Calculated properties

- alpha-cristobalite SiO2 (101) surface, single silanol coverage 4.9 /nm², reaction O-WF5* + GeH4 → O-WHF4* + GeH3F (ligand swap with a co-reactant; following O-H* + WF6 → O-WF5* + HF; the grafted W is bonded to one O of the surface), 1.63 nm² cell: transition-state theory on ωB97M-V//r2SCAN+rVV10 (remark: not checked against measurements; the products lie above the transition state) base-10 logarithm of the rate constant (s⁻¹) at 300 °C, with the adsorbed state as the initial state -1.4, base-10 logarithm of the rate constant (s⁻¹) at 400 °C, with the adsorbed state as the initial state 0.4
- amorphous Si3N4 with 4.3 NH2 and 4.3 NH per nm², etch step (*N)3SiF + HF(g) + H2O(g) → (*N)2SiF2 + *NH + H2O(g) (HF breaking the Si-N back bond, with H2O as the proton's relay), at a site where one Si atom starts bonded to F at 1.59, N at 1.73, N at 1.76, N at 1.78 Å, 1.16 nm² cell: transition-state theory on r2SCAN+rVV10 (remark: this method missed its lab check on barriers; its edge-sharing tetrahedra may be unusually reactive; one patch of a glass that a learned potential made; one site of one small amorphous model; the surface is metastable, as it has a lower form) base-10 logarithm of the forward rate constant in s⁻¹ at 25 °C, with the adsorbed state as the initial state -8.0, base-10 logarithm of the forward rate constant in s⁻¹ at 250 °C, with the adsorbed state as the initial state 1.1, base-10 logarithm of the forward rate constant in s⁻¹ at 600 °C, with the adsorbed state as the initial state 5.9
- H-passivated Si(100)-2×1 with each dimer atom bonded to one H, reaction Si-H* + HfI4 → Si-I* + HfHI3, 1.18 nm² cell: HSE06-D3(BJ)//r2SCAN+rVV10 (remark: r2SCAN+rVV10 missed its lab check on barriers) activation barrier relative to the adsorbed state 0.89 eV, ΔE‡ relative to the separated reactants 0.05 eV
- isolated neutral Ti–Bi diatomic system, lowest electronic state found: scalar-relativistic r2SCAN HOMO eigenvalue at an interatomic distance of 0.7 Å -3.50 eV, HOMO eigenvalue at an interatomic distance of 0.8 Å -3.73 eV, HOMO eigenvalue at an interatomic distance of 0.9 Å -4.79 eV, HOMO eigenvalue at an interatomic distance of 1 Å -4.82 eV, HOMO eigenvalue at an interatomic distance of 1.1 Å -4.06 eV, HOMO eigenvalue at an interatomic distance of 1.2 Å -4.33 eV
- Mo_ad on the Se-terminated surface of free-standing monolayer MoSSe (Janus 2H): HSE06 (remark: the same atoms are lower as another defect; such values missed their lab check) (+1/0) thermodynamic transition level above the valence band edge 1.08 eV, (+1/0) thermodynamic transition level below the conduction band edge 1.03 eV, CTL (+1/0) w.r.t. vacuum -4.99 eV, (0/−1) thermodynamic transition level above the valence band edge 2.57 eV, (0/−1) thermodynamic transition level below the conduction band edge -0.47 eV, CTL (0/-1) w.r.t. vacuum -3.49 eV
- pre-reaction complex of the gas-phase ligand exchange NbF5 + SiH3N(CH3)2 → Nb(N(CH3)2)F4 + SiH3F, singlet: ωB97X-D3(BJ) relative entropy at 298 K and 1 bar (vs. separated reactants) -188.1 J/(mol K), Hirshfeld group charge Q of the atoms originating from the first reactant -0.19 e
- polar orthorhombic ZrO2 (space group 29) with cation-site Y at 6.25% and compensating O vacancies on 1.56% of the O sublattice, (111) film at -1% biaxial strain, one quasi-random Zr30Y2O63 cell, uniform polarization reversal with oxygen crossing the cation planes, through Pbcm: r2SCAN+rVV10 (remark: this method missed its lab check; real films switch at far lower fields) intrinsic coercive field from the maximum slope of the switching path, forward 15.0 MV/cm, Ec,int from the path's maximum slope, backward direction 13.5 MV/cm
- an extra Cu atom in amorphous InGaZnO4, charge +2, mean over cells: r2SCAN+rVV10 on r2SCAN geometries (remark: not checked against measurements; a learned potential made the glass; a saddle is unconfirmed) migration barrier over 10 Å from the lowest-energy site 2.19 eV
- isolated neutral H–Zr diatomic system, lowest electronic state found, spin-unrestricted: scalar-relativistic r2SCAN spin-squared expectation value ⟨S²⟩ at 0.05 Å 8.75, spin-squared expectation value ⟨S²⟩ at 0.07 Å 8.75, spin-squared expectation value ⟨S²⟩ at 0.1 Å 8.75, spin-squared expectation value ⟨S²⟩ at 0.125 Å 8.75, spin-squared expectation value ⟨S²⟩ at 0.15 Å 8.75, spin-squared expectation value ⟨S²⟩ at 0.2 Å 8.75
- La-doped wurtzite AlN with La on 16.7% of cation sites, (0001) film at -3% biaxial strain, one quasi-random Al40La8N48 cell, single domain: PBEsol (remark: not checked against measurements) second-order elastic constant C11 290 GPa, second-order elastic constant C12 160 GPa, second-order elastic constant C13 112 GPa, second-order elastic constant C33 330 GPa, second-order elastic constant C44 63 GPa
- HfO2(-111) (monoclinic, hydroxylated, 2.3 terminal OH nm⁻² + 2.3 bridging OH nm⁻²), Hf atom (in C6H16HfN2; bonded to 2 N, and to 3 O of the surface) of the adsorbed product of the step O-H* + O-Hf(NEtMe)3* → (O)2Hf(NEtMe)2* + HNEtMe (earlier: Hf(NEtMe)4 binds at O-H and loses NEtMe as HNEtMe), coverage 0.76 per nm²: r2SCAN ΔSCF on r2SCAN+rVV10 geometries (remark: not checked against measurements; the product may have lower forms; less sure for a transition metal in a compound) chemical shift of the Hf 4f7/2 binding energy relative to hafnium bonded to 4 nitrogen atoms in gaseous tetrakis(ethylmethylamido)hafnium 0.43 eV, initial-state part of the Hf 4f7/2 shift (relative to Hf bonded to 4 N in gaseous Hf(NEtMe)4) 1.17 eV, final-state (screening) part of the Hf 4f7/2 shift (relative to Hf bonded to 4 N in gaseous Hf(NEtMe)4) -0.74 eV
- rhodium (space group Fm-3m), free-standing [110] nanowire (d = 0.81 nm), 10 atoms per repeat: RPBE on rescaled r2SCAN geometries (remark: this method missed its lab check on elements' work functions) work function Φ 4.55 eV
- amorphous gallium-zinc oxide (2:1 Ga:Zn), O atom (neighbours Ga at 1.89 Å (which has 4 O), Ga at 1.90 Å (3 O), Ga at 2.05 Å (6 O), Ga at 2.34 Å (5 O); 3.51 Å from the defect) at an O vacancy holding one H (charge 0; as H on metal; the missing O was bonded to 3 Ga; nearest metals Ga at 1.6 Å, Ga at 2.1 Å, Ga at 2.1 Å, Zn at 3.4 Å and Ga at 3.5 Å): LAK on r2SCAN geometries (remark: not checked against measurements; a learned potential made the glass; this form is never the stable one in HSE06) isotropic hyperfine interaction constant of the ¹⁷O nucleus -41.1 MHz, ¹⁷O HFC tensor principal value of least magnitude -32.7 MHz, ¹⁷O hyperfine principal value (intermediate in magnitude) -32.8 MHz, largest-magnitude ¹⁷O A-tensor principal component -57.9 MHz
- cobalt disilicide (space group Fm-3m), O atoms randomly occupying interstitial sites, 12.1 per 100 lattice sites: r2SCAN on PBEsol geometries estimated relative weight of Co states in the Fermi-level PDOS 76 %, estimated relative weight of Si states in the Fermi-level PDOS 20 %, estimated relative weight of O states in the Fermi-level PDOS 4 %
- indium antimonide (space group F-43m), in tension along [110], other stresses relaxed: r2SCAN relative change in volume ΔV/V0 under 15% tensile strain 5.0 %, relative change in volume ΔV/V0 under 17.5% tensile strain 5.3 %, relative change in volume ΔV/V0 under 20% tensile strain 5.2 %, relative change in volume ΔV/V0 under 22.5% tensile strain 4.0 %, relative change in volume ΔV/V0 under 23.8% tensile strain 3.2 %, relative change in volume ΔV/V0 under 25% tensile strain 1.1 %
- (2×2)-O/Ru(0001) (0.25 ML, hcp hollow), F atom (in C4F5; bonded to C; F-C 1.39 Å; one of 3 alike) of reacted hexafluorobutadiene (split into F (on Ru) and C4F5 (on O and Ru)), coverage 0.99 per nm²: PBEsol ΔSCF on r2SCAN+rVV10 geometries (remark: not checked against measurements; other products may be lower) ΔEB(F 1s) vs. C4F6(g) (F bound to C, 1.35 Å from its heavy neighbor) after adding the work function Φ of the adsorbate-free surface -3.10 eV